Calculated properties

SnCd2Ag4Mg (No. 166) by MACE-MPA-0 (machine-learned potential) => lowest optical phonon at the zone centre (negative if imaginary) 32.96 cm⁻¹
Pt7Mn2K4 (No. 12) by PBE => net magnetic moment 0.00 μB per atom
Hf5PbBa4O15 (No. 123) by r2SCAN => density 8.748 g/cm³, mean distance to the nearest neighbour 2.246 Å, lattice constant a 4.155 Å, lattice constant c 20.77 Å, mean distance from the Hf site to its 6 nearest neighbours 2.077 Å
NbHfSr2O6 (No. 123) by PBEsol => density 6.706 g/cm³, mean distance to the nearest neighbour 2.186 Å, lattice constant a 4.066 Å, lattice constant c 8.129 Å, mean distance from the Hf site to its 6 nearest neighbours 2.045 Å
ZrTiN2 (P4/mmm), +3% uniaxial strain along [001] by PBE => volume 11.2 Å³ per atom
hexagonal GaInO3, at 3 GPa by HSE06@PBE => theoretical band gap 3.29 eV [observed: GaInO3 (β-Ga2O3 type, C2/m) at ambient pressure: band gap = 3.3 eV (approximate)]
InAlN2 (P3m1), +2% biaxial strain in the (0001) plane by LDA (remark: without LO-TO splitting) => highest zone-center phonon frequency 701 cm⁻¹
SnHfO4 (No. 14) by r2SCAN (remark: doubtful: it includes the strain energy of another functional's geometry) => energy relative to the P-4m2 structure -70.70 meV/atom
spinel Ga2MgO4, at 3 GPa by PBEsol => volume 10.3 Å³ per atom
WNbS2Se2 (No. 156) by GFN1-xTB (tight binding) (remark: doubtful: it relaxed to a cell whose proportions differ from the given one's by over 8%; without LO-TO splitting) => highest zone-center phonon frequency 407 cm⁻¹
GeSiN2O (No. 4), (100) biaxial strain, ε∥ = +2%, ε⊥ = 0 by PBE0@PBE => theoretical band gap 5.51 eV
MgNa2Se2 (No. 72), uniaxial [001] strain of +2.4%, laterally clamped by PBEsol => lowest optical phonon at the zone centre (negative if imaginary) -34.81 cm⁻¹, mean electronic relative permittivity 4.396, long-wavelength refractive index (mean over directions) 2.097